First-principles data

HSE06 on r2SCAN+rVV10 geometries run on perovskite-phase BaTiO3 with Zr occupying 2 of the Ti sites in 8 formula units, one quasi-random realization, no residual stress (remark: not checked against measurements) finished: energy measured from the phase-separated perovskites 0.75 BaTiO3 + 0.25 BaZrO3 = 7.2 meV per formula unit